DFT results

low-density a-InGaZnO₄ model with ρ = 4.75 g·cm⁻³, O atom (bonded to 2 In and 1 Ga; 3.37 Å from the defect) at interstitial H (charge +1; as a hydroxyl; nearest metals Ga at 2.5 Å, In at 2.8 Å, In at 2.9 Å, In at 3.0 Å and In at 3.0 Å) / LAK on r²SCAN geometries (remark: such values missed their lab check; a learned potential made the glass; includes a lasting rearrangement of the glass) / ¹⁷O quadrupole coupling C_Q (eQV_zz/h) -3.87 MHz